orthorhombic Y2CoNiGa4 [Amm2] by DFT-r2SCAN -> 44 component of the elastic stiffness tensor in Voigt notation 36.1 GPa, 55 component of the elastic stiffness tensor in Voigt notation 54.3 GPa, 66 component of the elastic stiffness tensor in Voigt notation 92.9 GPa
monoclinic YAg3P2S8 [C2/c] by DFT-r2SCAN -> 46 component of the elastic stiffness tensor in Voigt notation -7.8 GPa